Calculated properties

Formula & Case & Theory & Remark & Equilibrium charge state for E_F = E_VBM of a-HfO2 [e] & q at E_F = E_CBM of amorphous HfO2 [e] \\
\hline
near-interfacial H_i defect in an a-HfO2/a-Al2O3 stack & on the a-HfO2 side, 2.3 Å from interface 2, bonds: 1 O at charge +1, 2 Hf at charge -1 & HSE06 hybrid DFT & one site in one model; shallow levels aren't counted; its depth differs with its charge & 1 & -1 \\
O vacancy near the amorphous HfO2/amorphous SiO2 interface & z = 0.3 Å into amorphous HfO2, with z = 0 at interface 1 & r2SCAN meta-GGA & one site in one model; shallow levels aren't counted; a lower structure may be missing & 2 & 0.00 \\